Heusler Ni2TiGa [Fm-3m] by BEEF-vdW -> net magnetic moment μ 0.00 μ_B/atom
europium(II,III) sulfide (Eu3S4) [I-43d] by AM05 -> net magnetic moment μ 2.71 μ_B/atom
layered LiVO2 by revPBE (remark: in its own antiferromagnetic order) -> net magnetic moment μ 0.00 μ_B/atom
cubic perovskite rubidium cobalt fluoride by LDA (remark: in its own antiferromagnetic order) -> net magnetic moment μ 0.00 μ_B/atom
Ir3Ge7-type molybdenum antimonide by optB88-vdW -> net magnetic moment μ 0.00 μ_B/atom
KV4O10 [Cmcm] by PBE+U -> net magnetic moment μ 0.07 μ_B/atom
pentatitanium trisilicide (Ti5Si3) [P63/mcm] by r2SCAN-L -> net magnetic moment μ 0.00 μ_B/atom
AuBe5-type ZrNi5 [F-43m] by PBE+D3 -> net magnetic moment μ 0.08 μ_B/atom
copper iron selenide (CuFeSe2) [P-42m] by PBE0 (remark: in its own antiferromagnetic order) -> net magnetic moment μ 0.00 μ_B/atom
rhombohedral titanium trifluoride by r2SCAN0 -> net magnetic moment μ 0.25 μ_B/atom
CdCl2-type nickel chloride by revPBE+D3 (remark: D3 may have made this false; in its own antiferromagnetic order) -> net magnetic moment μ 0.00 μ_B/atom
layered perovskite distrontium ruthenate [I4/mmm] by rVV10 (remark: in its own antiferromagnetic order) -> net magnetic moment μ 0.00 μ_B/atom
α-manganese molybdate by revTPSS (remark: in its own antiferromagnetic order) -> net magnetic moment μ 0.00 μ_B/atom
Heusler Ru2MnSi by PBE0 (remark: in its own antiferromagnetic order) -> net magnetic moment μ 0.00 μ_B/atom
C15 LaRu2 by MS2 -> net magnetic moment μ 0.09 μ_B/atom
GdCd4O(BO3)3 [Cm] by PBEsol (remark: in its own antiferromagnetic order) -> net magnetic moment μ 0.00 μ_B/atom
V5Ge3 [I4/mcm] by r2SCAN+D4 (remark: in its own antiferromagnetic order) -> net magnetic moment μ 0.00 μ_B/atom
YbAgGe [P-62m] by optB86b-vdW -> net magnetic moment μ 0.00 μ_B/atom
Gd4GaSbS9 [Aea2] by r²SCAN (remark: in its own antiferromagnetic order) -> net magnetic moment μ 0.00 μ_B/atom
spinel cobalt(II,III) oxide by rVV10 (remark: in its own antiferromagnetic order) -> net magnetic moment μ 0.00 μ_B/atom
nickel tungstate (NiWO4) [P2/c] by revTPSS (remark: in its own antiferromagnetic order) -> net magnetic moment μ 0.00 μ_B/atom
Cr2N [P-31m] by revPBE (remark: in its own antiferromagnetic order) -> net magnetic moment μ 0.00 μ_B/atom
B2 ScIr [Pm-3m] by rev-vdW-DF2 -> net magnetic moment μ 0.00 μ_B/atom
GdPd [Cmcm] by optB88-vdW (remark: in its own antiferromagnetic order) -> net magnetic moment μ 0.00 μ_B/atom